| compound | space group | method | calculated widest gap near the Fermi level [eV] | calculated gap between filled and empty levels [eV] |
|---|---|---|---|---|
| tetragonal SiS2 | I-42d | DD-r2SCANH | 4.838 | 4.838 |